Q: What does DFT-LDA give for NbPSe(001) (space group No. 71) (6.2 Å thick film)?
A: The calculated E_gap is 0.00 eV.

Q: What does rSCAN give for TiSi2-type TiGe2?
A: The electronic DOS in a window of about ±0.2 eV centered on the Fermi energy is 0.340 states/eV per atom.

Q: What does GGA-PBE give for body-centered cubic Nb(110) (9.4 Å thick film)?
A: The specific surface energy is 2.07 J/m².
In experiments on Nb (Im-3m), the mean surface energy is 2.1 J/m² (high temperature, near melting point).

Task: estimate the GGA-PBEsol result for V2NbHfO8 (space group No. 47).
Answer: crystallographic density D_x 6.351 g/cm³, average nearest-neighbor distance 1.964 Å, a-axis length 3.038 Å, b-axis length 6.554 Å, lattice constant c 6.583 Å and V–neighbour distance averaged over the 6 closest atoms 1.960 Å

Task: estimate the r²SCAN result for Se on the P site (8-fold site) in monoclinic WP2 (1 out of 24).
Answer: ΔE_sub 1.18 eV

Task: estimate the PET-OMat-S (machine-learned potential) result for CdK4As2 (space group No. 166).
Answer: E_form -0.43 eV per atom

Q: What does DFT-LDA give for In substituting for Nb in BaSrNb2O6 (space group I4/mmm) (1 in 6)?
A: The electronic DOS in a window of about ±0.4 eV centered on the Fermi energy is 0.191 states/eV per atom.

Q: What does r²SCAN+D3(BJ) give for BiSbSeTe2 (space group No. 160) (remark: doubtful: it includes the strain energy of another functional's geometry)?
A: The E_form is -0.26 eV per atom.

Q: What does SevenNet-0+D3(BJ) (machine-learned potential) give for TiHfPbCaO6 (space group No. 6)?
A: The isotropic shear modulus μ (Hill approximation) is 48.04 GPa, the isotropic Young's modulus in the Voigt–Reuss–Hill (VRH) scheme is 126.2 GPa, the max. Γ phonon freq. (computed cell) is 760.1 1/cm, the ν (Hill average) is 0.313, the longitudinal sound velocity v_l (polycrystalline) is 4.972 km/s and the transverse acoustic velocity v_T in polycrystalline form is 2.593 km/s.

Q: What does GGA-PBE give for SnHfSi2O8 (space group No. 119)?
A: The atomic volume is 11.0 Å3/atom.

Q: What does GFN1-xTB (tight binding) give for As substituting for Si (site 4 of 5) in GeSi5 (space group C2/m) (3.33% As)?
A: The calculated largest E_g near the Fermi energy is 0.269 eV and the calculated ε(lowest unoccupied) − ε(highest occupied) is 0.000 eV.

Q: What does DFT-LDA give for hcp Co(0001) (11.9 Å thick film)?
A: The electronic DOS in a window of about ±0.2 eV centered on the Fermi energy is 0.932 states/eV per atom, the spin polarisation near the Fermi level is -62.65 % and the maximum site-projected spin moment is 1.646 μ_B.

Q: What does HSE give for Al5P4As (space group I-4)?
A: The calculated E_g (direct) is 2.712 eV.

Q: What does DFT-LDA give for a neutral Se vacancy (site 4 of 4) in PtSn3Se8 (space group No. 164) (36-atom cell, μ_i = μ_i(pure element)) (remark: doubtful: it includes the strain energy of another functional's geometry)?
A: The energy of formation is 1.23 eV.

Q: What does GGA-PBEsol give for a (010) film of Zn2Al3 (about 14 Å thick ({110} on the underlying cubic axes), with In for the outermost Al)?
A: The average nearest-neighbor distance is 2.755 Å, the thickness excluding van der Waals radii is 13.42 Å and the d_NN between a substituted site and the rest of the film is 3.019 Å.

Q: What does rigid-ion Morse (force field) give for rutile-type SiO2(110) (12.0 Å thick film)?
A: The specific surface energy is 1.82 J/m².
As measured, SiO2 (phase not stated) has a mean surface energy of 0.287 J/m² (surface free energy in vacuo).